Calculated properties

- cubic InP (space group F-43m), compression ∥ [100], all other σ_ij = 0: r²SCAN In-P bond length (most elongated or least shortened bond) under a compressive strain of 10% 2.544 Å, In-P bond length (most elongated or least shortened bond) under a compressive strain of 12% 2.544 Å, In-P bond length (most elongated or least shortened bond) under a compressive strain of 14% 2.544 Å, In-P bond length (most elongated or least shortened bond) under a compressive strain of 16% 2.546 Å, In-P bond length (most elongated or least shortened bond) under a compressive strain of 18% 2.547 Å, In-P bond length (most elongated or least shortened bond) under a compressive strain of 20% 2.550 Å